CsAuF6 (R-3, rhombohedral) by r2SCAN+D3(BJ)-ATM => mean atomic volume 17.4 Å3/atom
Ba2MnH7 (Cm) by HSE06 hybrid DFT => calculated minimum direct band gap 2.885 eV, shear modulus (VRH average) 13.94 GPa, isotropic Young's modulus in the Voigt–Reuss–Hill (VRH) scheme 37.55 GPa, isotropic Poisson ratio (VRH) 0.347, polycrystalline longitudinal elastic wave velocity v_l 3.728 km s⁻¹, transverse acoustic velocity v_T in polycrystalline form 1.805 km s⁻¹
K6B2As3P (P1, triclinic) by r2SCAN meta-GGA => ΔE_f -0.52 eV atom⁻¹
Sr2H4SeS3 (Cm, monoclinic), uniaxially strained by -3% along [001] by HSE06+D3(BJ) => mean atomic volume 21.3 Å3/atom
ordered Si0.5Sn0.5 (Pmma, orthorhombic) by sX-LDA => calculated band-gap energy 0.00 eV
gamma-TiCu (P4/nmm), +3% biaxial strain in the (110) plane by HSE06 hybrid DFT => calculated band-gap energy 0.00 eV
ordered Mg0.5Hg0.5S (R3m, rhombohedral) by PET-OMAD-S+D3(BJ) (machine-learned potential) => lowest zone-centre optic mode frequency (negative when imaginary) 38.13 1/cm, average lattice thermal conductivity at room temperature 2.033 W m⁻¹ K⁻¹, κ_L perpendicular to c at room temperature 2.637 W m⁻¹ K⁻¹, c-axis lattice thermal conductivity at room temperature 0.825 W m⁻¹ K⁻¹, orientation-averaged phonon thermal conductivity at room temperature for isotopically pure material 2.053 W m⁻¹ K⁻¹
CaZn3SeTe3 (R3m, rhombohedral), at 4 gigapascals by r2SCAN+D4 => calculated band-gap energy 2.08 eV
IrNi5 (Cmmm, orthorhombic), -0.75% equibiaxial strain in (010) by SevenNet-l3i5 (machine-learned potential) => lowest zone-centre optic mode frequency (negative when imaginary) 131.4 1/cm
CuPt-ordered GaAlAs2 (R3m), +0.75% biaxial strain in the (0001) plane by GFN1-xTB (tight binding) => total energy per atom referenced to zero strain 0.957 meV per atom, avg. in-plane stress (+ = tension) 0.889 GPa
KAgZrF6 (P312, trigonal) by DFT (PBEsol) => ΔE_f -2.92 eV atom⁻¹
ordered Mg0.75Cd0.25Te0.75S0.25 (R3m, rhombohedral) by DFT (PBEsol) => bulk elastic modulus 41 GPa
ordered Mg0.5Cd0.25Zn0.25O (P-4m2, tetragonal) by TM => calculated band-gap energy 1.29 eV
Zn3PCl2I (Pm) by MACE-MPA-0+D3(BJ) (machine-learned potential) (remark: without LO-TO splitting) => top zone-centre optical mode 354 1/cm
K3Ag3P2 (R-3m) by HISS => calculated band-gap energy 1.99 eV
RbSnAs (R3m, rhombohedral) by DFT (PBEsol) => electron band mass 0.07 m_0
CsCl-type VRu, -3% equibiaxial strain in (111) by HISS => calculated band-gap energy 0.00 eV; vs measured: unstrained VRu (CsCl type, Pm-3m): band gap = 0 eV (a metal, no gap)
TaMoCN (Pmn21, orthorhombic) by DFT (PBEsol) => bulk elastic modulus 359 GPa
Mn2CoAl (P4mm) by mTASK => DOS near E_F (about ±0.2 eV) 0.535 states/eV per atom, mean carrier speed at the Fermi energy 3.573 10⁵ m/s, spin polarisation in the vicinity of the Fermi level -40.05 %, highest spin magnetic moment among all atomic sites 3.894 Bohr magnetons
ordered Ga0.75Al0.25As0.25Sb0.75 (Cm, monoclinic), keeping the Ga3AlPSb3 lattice by DFT (PBEsol) (remark: without LO-TO splitting) => top zone-centre optical mode 341 1/cm
HfS (I41md, tetragonal), -2% equibiaxial strain in (001) by r2SCAN+SOC => mean atomic volume 16.6 Å3/atom
ordered Ga0.25Al0.25In0.5Sb0.25As0.75 (Pmm2, orthorhombic) by r2SCAN meta-GGA => lowest zone-centre optic mode frequency (negative when imaginary) 54.89 1/cm
MoSTe (Cm, monoclinic), uniaxially strained by +1.5% along [010] by r2SCAN+D3(BJ) => longest Mo bond length in the first coordination shell 2.727 angstrom, mean transverse strain ε_trans -0.341 %
TiZn5 (Cmmm, orthorhombic), keeping the HfZn5 lattice by HSE06 hybrid DFT => DOS near E_F (about ±0.2 eV) 0.428 states/eV per atom
Cd2Hg4STe5 (P3m1, trigonal), uniaxially strained by +1% along [1-100] by Stillinger-Weber (force field) (remark: without LO-TO splitting) => top zone-centre optical mode 308 1/cm
Sr2PtAl (R3m), +2% uniaxial strain along [11-20] by optB88-vdW (remark: doubtful) => total energy per atom referenced to zero strain 1.041 meV per atom
Mo5Ru3 (Cmmm, orthorhombic) by DFT (PBEsol) => DOS near E_F (about ±0.2 eV) 1.043 states/eV per atom
RhPdZnAl (P4mm, tetragonal) by DFT (PBEsol) => mean atomic volume 13.5 Å3/atom
MnPt5Fe2 (I4/mmm, tetragonal) by r2SCAN meta-GGA (remark: not the ground state) => lowest zone-centre optic mode frequency (negative when imaginary) 64.75 1/cm
ordered Mg0.2Hg0.8S0.2Te0.8 (Imm2, orthorhombic) by DFT (PBEsol) => bulk elastic modulus 43 GPa
Mn (R-3m, rhombohedral), -2% equibiaxial strain in (0001) by r2SCAN meta-GGA => length of lattice vector a 2.408 angstrom, lattice parameter c 18.16 angstrom, mass density 9.005 g cm⁻³, average distance from each atom to its closest neighbor 2.408 angstrom, shortest bond length from Mn to its first coordination sphere 2.408 angstrom, longest Mn bond length in the first coordination shell 2.450 angstrom; vs measured: unstrained Mn (I-43m): density = 7.39 g/cm³ (298 K)
MgTl2Se4 (P-42m, tetragonal) by r2SCAN meta-GGA => mass density 5.968 g cm⁻³, average distance from each atom to its closest neighbor 2.616 angstrom, length of lattice vector a 5.949 angstrom, lattice parameter c 5.889 angstrom, average distance from the Tl site to its 4 nearest neighbors 2.681 angstrom